Relaxed structures from a DFT study of these cases:
- O on N's site with added H near the interface of Si3N4 on the polar faces of Al0.25Ga0.75N
- O on N's site near the interface of Si3N4 on the polar faces of Al0.25Ga0.75N

They can include metastable forms and reference structures, such as a clean host or a free molecule. Learned potentials proposed many of the starting structures, and made any amorphous part.

A periodic cell (Al20Ga55H22N145OSi50), relaxed in r2SCAN:
293
Lattice="11.4786 0 0 -0.4415 11.4701 0 -0.3003 -0.2072 23.7841" pbc="T T T"
H 7.245 10.333 0.003
N 10.195 1.203 0.465
N 0.04 6.632 0.536
N 9.177 4.406 0.675
N 6.988 1.985 0.773
N 3.828 2.719 0.833
N 0.744 3.525 0.841
N 6.078 5.027 0.76
N 2.127 8.895 0.825
N 10.563 9.684 0.798
N 4.299 11.081 0.773
N 1.633 0.428 0.925
N 8.296 7.367 0.902
N 5.234 8.04 0.894
N 3.091 5.809 0.952
N 7.461 10.428 0.985
Ga 8.74 2.496 1.242
Ga 10.135 7.859 1.311
Al 9.244 10.97 1.291
Ga 6.532 0.284 1.417
Ga 3.355 0.897 1.433
Al 0.399 1.681 1.354
Ga 5.685 3.189 1.394
Ga 10.948 4.879 1.407
Ga 7.828 5.563 1.425
Al 4.756 6.272 1.45
Ga 1.781 7.052 1.382
Al 0.846 10.194 1.383
Ga 2.573 4.099 1.46
Ga 6.978 8.635 1.516
Ga 3.9 9.33 1.491
N 9.225 10.938 3.203
N 0.352 1.755 3.272
N 8.79 2.505 3.25
N 10.959 4.856 3.322
N 7.813 5.52 3.337
N 10.095 7.845 3.266
N 0.885 10.083 3.286
N 6.521 0.209 3.358
N 3.489 0.957 3.378
N 5.655 3.316 3.351
N 2.569 4.058 3.408
N 4.817 6.33 3.373
N 1.719 7.114 3.382
N 6.942 8.614 3.42
N 3.901 9.318 3.416
Ga 1.684 0.447 3.913
Ga 6.994 2.011 3.927
Ga 9.196 4.277 3.945
Al 3.032 5.833 3.928
Ga 8.313 7.321 3.918
Ga 10.565 9.661 3.874
Ga 7.453 10.432 3.949
Ga 10.093 1.225 3.952
Ga 3.897 2.754 3.985
Ga 0.795 3.52 3.97
Al 6.078 5.051 3.965
Ga -0.058 6.628 4.015
Al 5.224 8.081 4.018
Al 2.14 8.86 3.989
Ga 4.343 11.144 4.028
N 8.285 7.271 5.823
N 10.618 9.691 5.794
N 1.703 0.478 5.89
N 10.09 1.19 5.908
N 6.982 1.959 5.901
N 3.888 2.755 5.93
N 0.76 3.555 5.927
N 9.249 4.275 5.899
N 6.084 5.029 5.854
N 2.98 5.853 5.856
N 5.21 8.134 5.899
N 2.18 8.855 5.895
N 7.401 10.469 5.888
N -0.088 6.61 5.989
N 4.365 11.133 5.983
Al 6.547 0.211 6.518
Ga 8.767 2.472 6.508
Ga 5.662 3.254 6.529
Ga 2.561 4.056 6.519
Al 10.965 4.822 6.52
Ga 7.86 5.523 6.465
Ga 4.771 6.331 6.508
Al 1.697 7.111 6.49
Ga 9.983 7.986 6.493
Ga 7.042 8.642 6.514
Al 3.909 9.363 6.519
Ga 0.856 10.156 6.52
Ga 3.456 0.969 6.558
Ga 0.369 1.733 6.551
Ga 9.209 10.821 6.563
H 8.889 9.016 7.288
N 6.542 0.215 8.431
N 10.994 4.788 8.425
N 7.843 5.572 8.418
N 1.737 7.099 8.387
N 3.913 9.333 8.416
N 3.426 1.001 8.527
N 0.423 1.701 8.532
N 8.758 2.512 8.458
N 5.637 3.287 8.492
N 2.614 4.006 8.486
N 4.829 6.313 8.476
N 6.904 8.622 8.481
N 0.838 10.183 8.517
N 9.226 10.948 8.542
O 10.195 7.851 8.626
Ga 9.2 4.316 9.031
Al 6.112 5.036 9.044
Ga 8.265 7.369 9.02
Al 5.196 8.088 9.041
Ga 10.092 1.263 9.127
Ga 6.984 1.997 9.09
Al 3.904 2.757 9.101
Ga 0.852 3.505 9.134
Ga 3.038 5.807 9.09
Ga 0.043 6.532 9.073
Ga 2.156 8.862 9.119
Ga 7.431 10.408 9.086
Ga 4.316 11.135 9.063
Al 1.724 0.456 9.166
Ga 10.577 9.766 9.239
N 6.138 5.006 10.941
N 8.358 7.389 10.915
N 5.206 8.085 10.929
N 3.908 2.766 11.003
N 9.199 4.316 10.956
N 2.972 5.839 11.04
N -0.001 6.63 10.975
N 4.266 11.049 11.007
N 1.69 0.45 11.094
N 10.075 1.305 11.075
N 7.043 1.982 11.065
N 0.825 3.492 11.137
N 2.182 8.805 11.088
N 7.433 10.413 11.053
N 10.564 9.755 11.224
Ga 10.972 4.853 11.547
Ga 6.466 0.17 11.593
Al 8.787 2.583 11.587
Ga 5.675 3.232 11.63
Ga 7.868 5.622 11.585
Ga 4.789 6.27 11.562
Ga 10.111 7.896 11.608
Ga 6.982 8.601 11.564
Al 3.931 9.271 11.617
Ga 3.481 0.969 11.71
Al 0.36 1.706 11.664
Al 1.686 7.068 11.694
Ga 2.61 4.055 11.786
Ga 9.125 11.036 11.77
Ga 0.957 10.119 11.885
H 0.247 1.507 13.242
H 3.721 1.125 13.289
N 6.094 0.011 13.424
N 8.939 2.95 13.393
N 6.982 8.282 13.449
N 10.795 5.201 13.466
N 8.078 5.776 13.498
N 5.011 6.11 13.457
N 9.997 7.819 13.497
N 1.399 7.152 13.559
N 4.059 8.696 13.564
N 5.577 3.145 13.727
N 2.953 4.278 13.66
N 9.023 -0.001 13.808
N 1.576 9.833 13.822
H 6.55 3.394 13.944
H -0.018 4.533 13.891
Si 9.146 4.569 13.944
Si 8.398 7.42 14.01
Si 5.491 7.619 14.046
H 4.264 9.629 13.961
Si -0.21 6.842 14.124
Si 4.556 4.657 14.215
H 0.445 2.65 14.299
Si 2.386 8.345 14.326
H 9.322 10.975 14.362
Si 5.603 1.345 14.45
Si 6.956 11.186 14.488
Si 8.838 1.725 14.572
N 0.551 3.389 15.008
N 7.259 1.387 15.148
Si 2.173 3.9 15.123
Si 0.895 10.606 15.115
N 1.525 0.808 15.379
N 10.669 10.65 15.535
N 9.2 4.323 15.612
N 3.371 2.74 15.708
N 8.466 7.862 15.715
N 4.657 0.465 15.771
N 10.095 1.838 15.772
N 5.689 7.657 15.757
N 6.588 10.179 15.79
N 4.71 4.839 15.946
N -0.383 6.795 15.873
Si 10.616 3.459 16.033
N 2.807 8.047 16.013
Si -0.101 0.81 16.14
Si 3.022 1.18 16.145
H 9.044 5.115 16.221
N 1.95 5.257 16.247
Si 7.036 8.591 16.299
Si 4.539 3.348 16.841
Si 9.805 7.587 16.754
Si 4.372 7.931 16.753
N 1.284 10.023 16.754
Si 5.268 10.867 16.782
H 6.427 2.072 16.928
Si 0.501 5.753 17.009
Si 3.443 5.398 17.055
Si -0.368 10.201 17.157
N 4.245 9.578 17.389
N 11.075 4.211 17.472
Si 2.508 9.167 17.458
N 5.698 2.37 17.582
H 6.812 6.046 17.692
N 2.591 1.355 17.791
N 10.298 8.918 17.797
N -0.146 0.318 17.864
N 9.399 6.434 17.943
N 6.853 0.124 18.033
N 4.056 6.704 17.955
N 7.084 8.769 18.01
N 3.491 4.007 18.055
H 2.033 0.619 18.197
N 0.607 6.749 18.445
H 8.741 2.142 18.511
Si 7.927 5.992 18.651
Si 7.371 10.363 18.737
Si 2.668 2.735 18.794
Si 10.062 3.887 18.912
Si 5.914 1.281 19.012
N 9.642 2.207 18.979
N 8.355 4.429 19.198
Si 10.568 6.512 19.228
N 2.107 8.85 19.193
Si 10.36 0.686 19.28
N 8.977 10.673 19.362
Si 10.109 9.297 19.501
Si 6.501 8.127 19.576
Si 4.274 6.28 19.678
N 4.976 -0.06 19.81
N 1.295 3.029 19.823
Si 1.605 7.269 19.799
N 10.93 4.979 19.935
N 3.811 2.305 19.977
N 5.425 4.906 20.017
N 2.565 5.861 20.132
N 7.498 6.863 20.102
N 4.893 7.926 20.127
N 6.399 2.48 20.232
N 9.902 7.771 20.173
N 6.638 9.757 20.174
Si 7.11 4.048 20.297
N 2.139 0.322 20.365
Si 1.716 10.066 20.438
Si 1.125 4.655 20.473
N -0.029 9.89 20.456
Si 4.892 3.373 20.61
Si 3.772 0.745 20.651
Si 4.78 9.74 20.659
Si 1.124 1.599 20.91
N 10.985 0.936 20.997
H -0.389 10.707 20.969
Si 8.696 7.375 21.324
N 0.707 7.371 21.418
H 0.165 8.235 21.377
N 3.136 9.88 21.53
Si 7.261 10.098 21.771
N 8.365 0.288 22.008
N 7.346 4.326 22.035
N 0.775 4.831 22.186
N 9.547 6.031 22.215
N 8.209 8.751 22.171
H 7.561 0.832 22.346
N 4.07 0.946 22.33
N 4.501 3.652 22.264
N 5.529 10.153 22.261
Si 9.805 1.261 22.373
N 1.664 2.3 22.395
N 10.108 3.04 22.372
H 5.469 6.145 22.388
Si -0.161 6.243 22.503
Si 8.958 4.406 22.687
Si 5.757 4.755 22.793
Si 4.047 10.832 22.811
Si 3.418 2.417 22.897
Si 0.367 3.353 22.9
H 1.912 8.649 23.589
H 10.208 9.452 23.558
H 7.938 7.314 23.675
H 4.951 7.885 23.657

A periodic cell (Al20Ga55H22N145OSi50, charge +2), relaxed in r2SCAN:
293
Lattice="11.4786 0 0 -0.4415 11.4701 0 -0.3003 -0.2072 23.7841" pbc="T T T"
H 7.263 10.308 0.022
N 10.193 1.195 0.474
N 0.038 6.625 0.538
N 9.174 4.399 0.676
N 6.988 1.974 0.789
N 3.829 2.71 0.83
N 0.746 3.515 0.835
N 6.085 5.02 0.76
N 2.118 8.892 0.829
N 10.557 9.675 0.814
N 4.301 11.078 0.772
N 8.3 7.363 0.919
N 5.238 8.037 0.904
N 1.632 0.411 0.956
N 3.093 5.797 0.952
N 7.462 10.415 1.007
Ga 8.744 2.487 1.22
Al 0.398 1.674 1.342
Ga 10.14 7.849 1.306
Al 9.244 10.964 1.296
Ga 6.529 0.271 1.408
Ga 3.359 0.89 1.421
Ga 5.683 3.183 1.379
Ga 2.572 4.086 1.441
Ga 10.949 4.866 1.384
Ga 7.83 5.557 1.421
Al 4.76 6.259 1.426
Ga 1.786 7.044 1.354
Al 0.833 10.18 1.398
Ga 6.981 8.624 1.529
Ga 3.893 9.329 1.471
N 8.788 2.498 3.246
N 9.222 10.924 3.231
N 0.351 1.744 3.269
N 5.657 3.307 3.349
N 10.963 4.835 3.306
N 10.105 7.832 3.285
N 0.85 10.066 3.321
N 6.524 0.193 3.368
N 3.487 0.944 3.378
N 2.57 4.042 3.396
N 7.822 5.524 3.353
N 4.819 6.312 3.354
N 1.733 7.105 3.368
N 3.885 9.316 3.404
N 6.943 8.595 3.455
Ga 1.681 0.437 3.893
Ga 10.093 1.231 3.925
Ga 6.994 2.004 3.905
Ga 0.803 3.506 3.945
Ga 9.202 4.265 3.924
Al 6.081 5.042 3.946
Al 3.037 5.814 3.893
Ga 8.337 7.311 3.919
Ga 10.541 9.641 3.906
Ga 7.45 10.426 3.941
Ga 3.897 2.742 3.967
Ga -0.028 6.593 3.961
Al 5.19 8.061 3.967
Al 2.131 8.849 3.977
Ga 4.339 11.135 4.014
N 6.101 5.03 5.841
N 2.99 5.83 5.834
N 1.69 0.445 5.885
N 10.093 1.202 5.895
N 6.987 1.942 5.895
N 3.889 2.738 5.919
N 0.772 3.53 5.911
N 9.256 4.273 5.887
N -0.034 6.546 5.946
N 8.349 7.314 5.881
N 5.155 8.106 5.853
N 2.157 8.848 5.89
N 10.524 9.633 5.898
N 7.411 10.417 5.927
N 4.371 11.121 5.981
Ga 6.948 8.572 6.332
Ga 10.112 7.846 6.424
Al 6.545 0.2 6.508
Ga 3.451 0.955 6.544
Ga 0.387 1.726 6.532
Ga 8.758 2.479 6.491
Ga 5.66 3.245 6.502
Ga 2.566 4.039 6.502
Al 10.98 4.779 6.499
Ga 7.871 5.51 6.456
Ga 4.761 6.298 6.487
Al 1.728 7.089 6.466
Al 3.885 9.364 6.5
Ga 0.83 10.137 6.531
Ga 9.194 10.902 6.518
N 6.958 8.431 8.319
H 7.528 9.271 8.339
N 6.526 0.256 8.436
N 8.76 2.48 8.448
N 10.989 4.789 8.403
N 7.836 5.492 8.403
N 1.728 7.105 8.364
N 3.928 9.339 8.399
N 3.424 0.996 8.517
N 0.433 1.703 8.515
N 5.611 3.3 8.469
N 2.612 4.01 8.472
N 4.832 6.323 8.456
O 10.095 7.89 8.451
N 0.829 10.176 8.519
N 9.214 10.905 8.504
Ga 9.213 4.278 9.03
Al 6.093 5.03 9.041
Ga 0.029 6.54 9.03
Ga 8.301 7.223 9.023
Al 5.188 8.088 9.019
Ga 10.135 1.282 9.117
Ga 6.955 2.078 9.094
Al 3.89 2.756 9.099
Ga 0.861 3.515 9.134
Ga 3.033 5.808 9.083
Ga 2.161 8.859 9.116
Ga 4.296 11.139 9.08
Al 1.729 0.455 9.165
Ga 10.587 9.78 9.266
Ga 7.501 10.875 9.313
N 9.199 4.318 10.945
N 6.133 5.011 10.931
N -0.02 6.655 10.924
N 8.362 7.392 10.89
N 5.226 8.104 10.891
N 3.905 2.77 10.996
N 2.969 5.851 11.024
N 4.265 11.058 11.014
N 1.679 0.45 11.078
N 10.068 1.295 11.057
N 7.037 1.996 11.059
N 0.822 3.5 11.127
N 2.189 8.812 11.072
N 7.436 10.458 11.129
N 10.557 9.762 11.228
Ga 10.97 4.867 11.537
Al 8.788 2.589 11.592
Ga 7.86 5.616 11.596
Ga 4.787 6.28 11.558
Ga 10.109 7.902 11.617
Ga 6.987 8.6 11.555
Al 3.937 9.274 11.616
Ga 6.423 0.214 11.657
Ga 3.458 0.981 11.723
Al 0.361 1.71 11.661
Ga 5.66 3.244 11.651
Al 1.679 7.079 11.678
Ga 2.612 4.066 11.793
Ga 0.973 10.125 11.899
Ga 9.161 11.053 11.873
H 0.225 1.476 13.229
H 3.629 1.109 13.286
N 8.953 2.954 13.387
N 10.803 5.211 13.447
N 5.019 6.122 13.445
N 6.989 8.286 13.427
N 6.089 0.045 13.465
N 8.085 5.78 13.491
N 1.396 7.163 13.536
N 9.997 7.825 13.491
N 4.067 8.706 13.545
N 5.588 3.156 13.733
N 2.963 4.292 13.654
N 9.043 0.003 13.83
N 1.578 9.839 13.811
H 6.561 3.414 13.942
H -0.007 4.542 13.877
Si 9.159 4.576 13.941
Si 8.4 7.427 14.014
Si 5.496 7.631 14.043
H 4.265 9.637 13.951
Si -0.205 6.85 14.125
Si 4.562 4.674 14.221
H 0.458 2.65 14.304
Si 2.389 8.349 14.319
H 9.337 10.988 14.414
Si 5.631 1.378 14.51
Si 6.967 11.204 14.514
Si 8.859 1.748 14.59
N 0.56 3.406 14.991
Si 2.183 3.91 15.122
Si 0.901 10.614 15.112
N 7.288 1.406 15.173
N 1.534 0.815 15.375
N 10.673 10.659 15.528
N 9.214 4.327 15.603
N 3.385 2.749 15.701
N 5.695 7.669 15.748
N 8.468 7.867 15.71
N 4.671 0.483 15.789
N 10.118 1.85 15.774
N 6.595 10.185 15.796
N 4.714 4.852 15.945
N -0.38 6.8 15.866
Si 10.634 3.47 16.034
N 2.814 8.052 15.996
Si 3.029 1.192 16.149
Si -0.086 0.815 16.151
H 9.039 5.108 16.223
N 1.954 5.267 16.239
Si 7.041 8.596 16.306
Si 4.376 7.935 16.748
N 1.285 10.02 16.741
Si 4.546 3.36 16.848
Si 9.807 7.589 16.755
Si 5.272 10.87 16.798
H 6.454 2.103 16.956
Si 0.506 5.76 17.01
Si 3.443 5.407 17.056
Si -0.366 10.199 17.152
N 4.245 9.58 17.383
N 11.087 4.218 17.472
Si 2.509 9.169 17.457
N 5.705 2.387 17.593
H 6.813 6.046 17.691
N 2.589 1.367 17.788
N 10.297 8.92 17.793
N -0.138 0.316 17.864
N 9.4 6.434 17.939
N 6.854 0.128 18.038
N 4.056 6.713 17.951
N 7.085 8.771 18.013
N 3.49 4.015 18.052
H 2.036 0.627 18.197
N 0.608 6.755 18.442
H 8.742 2.145 18.524
Si 7.929 5.992 18.65
Si 7.374 10.365 18.743
Si 2.671 2.743 18.796
Si 10.067 3.889 18.913
Si 5.914 1.283 19.02
N 9.652 2.209 18.975
N 8.359 4.429 19.197
Si 10.569 6.515 19.226
N 2.108 8.854 19.189
Si 10.363 0.686 19.278
N 8.981 10.674 19.361
Si 10.111 9.298 19.5
Si 6.503 8.125 19.577
Si 4.276 6.282 19.679
N 4.979 -0.064 19.812
N 1.3 3.031 19.827
Si 1.607 7.273 19.797
N 10.934 4.983 19.935
N 3.819 2.304 19.972
N 5.426 4.906 20.02
N 2.566 5.864 20.129
N 7.5 6.861 20.103
N 4.894 7.926 20.128
N 6.404 2.478 20.24
N 9.899 7.772 20.172
N 6.642 9.754 20.178
Si 7.112 4.048 20.293
N 2.142 0.322 20.36
Si 1.717 10.067 20.435
Si 1.13 4.658 20.471
N -0.027 9.889 20.455
Si 3.774 0.744 20.647
Si 4.896 3.373 20.612
Si 4.782 9.735 20.659
Si 1.127 1.597 20.907
N 10.988 0.936 20.996
H -0.387 10.701 20.972
Si 8.694 7.374 21.324
N 0.706 7.371 21.418
H 0.164 8.236 21.376
N 3.136 9.877 21.532
Si 7.261 10.092 21.776
N 8.367 0.282 22.012
N 7.347 4.325 22.035
N 0.778 4.829 22.187
N 9.547 6.029 22.219
N 8.206 8.744 22.188
H 7.557 0.836 22.316
N 4.071 0.943 22.328
N 4.503 3.651 22.267
N 5.531 10.146 22.267
Si 9.805 1.256 22.36
N 1.665 2.291 22.398
N 10.106 3.034 22.376
H 5.468 6.149 22.397
Si -0.163 6.24 22.492
Si 8.957 4.404 22.68
Si 5.761 4.754 22.785
Si 4.047 10.828 22.802
Si 3.419 2.413 22.89
Si 0.368 3.348 22.891
H 1.888 8.666 23.59
H 10.202 9.446 23.573
H 7.942 7.322 23.691
H 4.974 7.892 23.666

A periodic cell (Al20Ga55H22N145OSi50, charge +1, net moment 1 μB), relaxed in r2SCAN:
293
Lattice="11.4786 0 0 -0.4415 11.4701 0 -0.3003 -0.2072 23.7841" pbc="T T T"
H 7.28 10.357 0.013
N 10.188 1.202 0.473
N 0.034 6.629 0.533
N 9.167 4.407 0.667
N 6.976 1.988 0.765
N 3.821 2.715 0.826
N 0.743 3.522 0.826
N 6.078 5.029 0.755
N 2.115 8.898 0.819
N 10.549 9.682 0.816
N 4.292 11.081 0.768
N 1.629 0.414 0.931
N 3.091 5.803 0.933
N 8.291 7.365 0.898
N 5.221 8.041 0.879
N 7.46 10.432 1.004
Ga 8.729 2.503 1.205
Al 0.404 1.682 1.326
Ga 10.128 7.848 1.298
Al 9.242 10.975 1.3
Ga 6.513 0.289 1.391
Ga 3.351 0.896 1.421
Ga 5.674 3.193 1.378
Ga 2.569 4.096 1.439
Ga 10.943 4.867 1.379
Ga 7.822 5.564 1.42
Al 4.752 6.268 1.428
Ga 1.785 7.049 1.351
Al 0.834 10.186 1.384
Ga 6.965 8.628 1.484
Ga 3.888 9.332 1.477
N 0.363 1.76 3.246
N 8.769 2.527 3.224
N 6.497 0.218 3.343
N 5.648 3.318 3.341
N 10.955 4.836 3.293
N 7.809 5.539 3.344
N 10.088 7.827 3.272
N 0.854 10.074 3.305
N 9.214 10.937 3.25
N 3.474 0.955 3.373
N 2.569 4.058 3.391
N 4.813 6.327 3.354
N 1.731 7.115 3.354
N 6.92 8.604 3.401
N 3.882 9.322 3.407
Ga 1.675 0.444 3.905
Ga 10.097 1.293 3.865
Ga 6.981 2.018 3.91
Ga 0.804 3.522 3.95
Ga 9.191 4.293 3.931
Al 3.034 5.828 3.906
Ga 8.298 7.333 3.922
Ga 10.559 9.619 3.868
Ga 7.389 10.419 3.878
Ga 3.891 2.753 3.974
Al 6.071 5.052 3.954
Ga -0.028 6.591 3.951
Al 5.194 8.073 3.991
Al 2.129 8.855 3.985
Ga 4.322 11.145 4.021
N 10.102 1.269 5.847
N 6.091 5.036 5.841
N 2.99 5.846 5.837
N 1.68 0.45 5.883
N 6.984 1.953 5.887
N 3.885 2.747 5.918
N 0.772 3.54 5.907
N 9.246 4.301 5.886
N -0.027 6.545 5.905
N 8.292 7.347 5.859
N 5.176 8.13 5.875
N 2.145 8.859 5.892
N 10.516 9.629 5.881
N 7.376 10.444 5.866
N 4.36 11.129 5.977
Ga 9.162 10.955 6.088
Ga 10.076 7.804 6.401
Al 6.53 0.219 6.527
Ga 8.743 2.512 6.506
Ga 5.658 3.254 6.524
Ga 2.568 4.053 6.516
Al 10.98 4.792 6.513
Ga 7.853 5.542 6.479
Ga 4.764 6.316 6.507
Al 1.716 7.098 6.479
Ga 6.956 8.627 6.481
Al 3.881 9.367 6.52
Ga 3.447 0.964 6.559
Ga 0.401 1.742 6.555
Ga 0.828 10.148 6.575
H 9.661 10.415 7.861
O 9.996 7.595 8.273
N 6.568 0.196 8.43
N 8.773 2.478 8.443
N 11 4.773 8.409
N 7.806 5.515 8.414
N 1.712 7.111 8.371
N 6.959 8.616 8.425
N 3.928 9.328 8.409
N 3.446 1.01 8.521
N 0.437 1.699 8.522
N 5.639 3.27 8.48
N 2.618 4.012 8.477
N 4.826 6.314 8.466
N 0.877 10.225 8.54
N 9.283 10.843 8.705
Ga 9.204 4.3 9.026
Al 6.095 5.016 9.049
Ga -0.019 6.569 9.033
Ga 8.254 7.301 9.014
Al 5.22 8.087 9.028
Ga 10.127 1.26 9.131
Ga 6.99 1.989 9.096
Al 3.91 2.764 9.104
Ga 0.856 3.518 9.139
Ga 3.02 5.821 9.09
Ga 2.162 8.866 9.136
Ga 7.422 10.376 9.125
Ga 4.322 11.133 9.07
Al 1.755 0.477 9.189
Ga 10.743 9.677 9.54
N 9.2 4.321 10.945
N 6.138 5.012 10.938
N -0.016 6.649 10.942
N 8.372 7.397 10.903
N 5.229 8.096 10.91
N 3.918 2.785 11
N 2.969 5.858 11.033
N 4.281 11.058 11.007
N 1.717 0.479 11.109
N 10.076 1.316 11.061
N 7.048 1.988 11.061
N 0.828 3.503 11.131
N 2.19 8.829 11.103
N 7.455 10.425 11.072
Ga 10.972 4.87 11.536
N 10.609 9.86 11.495
Ga 6.477 0.177 11.606
Al 8.791 2.593 11.586
Ga 5.683 3.243 11.64
Ga 7.872 5.63 11.586
Ga 4.792 6.281 11.559
Ga 10.124 7.942 11.618
Ga 7.001 8.604 11.576
Al 3.948 9.274 11.618
Ga 3.503 0.993 11.715
Al 0.366 1.716 11.672
Al 1.676 7.089 11.684
Ga 2.612 4.071 11.788
Ga 9.132 11.079 11.869
Ga 1.011 10.165 11.992
H 0.23 1.517 13.244
H 3.75 1.144 13.294
N 6.1 0.022 13.431
N 8.942 2.949 13.392
N 6.99 8.275 13.45
N 10.803 5.197 13.456
N 8.075 5.767 13.496
N 5.012 6.114 13.452
N 9.993 7.795 13.504
N 1.397 7.169 13.552
N 4.075 8.693 13.562
N 5.581 3.154 13.724
N 2.955 4.283 13.659
N 9.019 0.018 13.842
H 6.551 3.404 13.949
H -0.011 4.526 13.876
Si 9.153 4.568 13.94
N 1.635 9.851 13.865
Si 8.401 7.409 14.016
Si 5.499 7.618 14.049
H 4.275 9.626 13.963
Si -0.207 6.838 14.127
Si 4.559 4.662 14.215
H 0.448 2.649 14.306
Si 2.404 8.34 14.336
H 9.321 10.99 14.391
Si 5.594 1.355 14.456
Si 6.952 11.204 14.509
Si 8.831 1.743 14.591
N 0.555 3.392 15.009
Si 2.177 3.902 15.124
Si 0.91 10.61 15.139
N 7.249 1.404 15.163
N 1.525 0.814 15.386
N 10.678 10.648 15.54
N 9.207 4.324 15.607
N 3.379 2.742 15.706
N 8.467 7.858 15.719
N 4.656 0.465 15.776
N 10.096 1.843 15.782
N 5.694 7.656 15.759
N 6.587 10.18 15.795
N 4.712 4.842 15.946
N -0.378 6.792 15.876
Si 10.623 3.463 16.036
N 2.814 8.041 16.02
Si -0.101 0.811 16.145
Si 3.025 1.183 16.149
H 9.039 5.112 16.218
N 1.952 5.257 16.249
Si 7.039 8.591 16.301
Si 4.543 3.35 16.843
Si 9.808 7.585 16.755
Si 4.379 7.929 16.758
N 1.288 10.026 16.772
Si 5.265 10.866 16.787
H 6.427 2.071 16.93
Si 0.504 5.753 17.013
Si 3.446 5.399 17.056
Si -0.367 10.199 17.164
N 4.248 9.575 17.396
N 11.077 4.212 17.476
Si 2.513 9.163 17.466
N 5.699 2.37 17.587
H 6.81 6.046 17.693
N 2.593 1.357 17.794
N 10.299 8.916 17.8
N -0.147 0.318 17.869
N 9.399 6.434 17.945
N 6.854 0.122 18.036
N 4.061 6.702 17.959
N 7.084 8.767 18.013
N 3.494 4.009 18.055
H 2.031 0.622 18.195
N 0.607 6.747 18.449
H 8.747 2.141 18.496
Si 7.927 5.993 18.649
Si 7.371 10.36 18.739
Si 2.667 2.739 18.792
Si 10.06 3.887 18.912
Si 5.918 1.278 19.012
N 9.637 2.206 18.983
N 8.352 4.428 19.197
Si 10.566 6.512 19.229
N 2.11 8.846 19.199
Si 10.355 0.685 19.277
N 8.975 10.67 19.366
Si 10.108 9.296 19.503
Si 6.498 8.124 19.574
Si 4.273 6.278 19.68
N 4.976 -0.062 19.812
N 1.29 3.028 19.82
Si 1.606 7.267 19.8
N 10.926 4.979 19.939
N 3.801 2.308 19.985
N 5.424 4.904 20.023
N 2.564 5.858 20.134
N 7.496 6.862 20.104
N 4.891 7.924 20.132
N 6.395 2.476 20.236
N 9.899 7.771 20.177
N 6.635 9.754 20.176
Si 7.105 4.046 20.29
N 2.138 0.317 20.363
Si 1.714 10.063 20.438
Si 1.124 4.655 20.466
N -0.03 9.887 20.461
Si 3.769 0.746 20.646
Si 4.89 3.371 20.61
Si 4.778 9.736 20.657
Si 1.123 1.596 20.902
N 10.983 0.935 20.996
H -0.389 10.703 20.972
Si 8.69 7.376 21.321
N 0.705 7.371 21.421
H 0.165 8.236 21.377
N 3.134 9.875 21.534
Si 7.256 10.092 21.77
N 8.362 0.283 22.009
N 7.342 4.324 22.03
N 0.773 4.83 22.182
N 9.542 6.031 22.215
N 8.204 8.748 22.183
H 7.552 0.839 22.31
N 4.066 0.944 22.328
N 4.5 3.651 22.266
N 5.528 10.149 22.266
Si 9.801 1.258 22.356
N 1.66 2.294 22.392
N 10.101 3.036 22.371
H 5.466 6.15 22.388
Si -0.167 6.242 22.49
Si 8.952 4.407 22.674
Si 5.756 4.757 22.782
Si 4.041 10.828 22.8
Si 3.414 2.415 22.886
Si 0.364 3.351 22.885
H 4.931 7.889 23.642
H 1.895 8.67 23.581
H 10.185 9.456 23.575
H 7.941 7.31 23.668
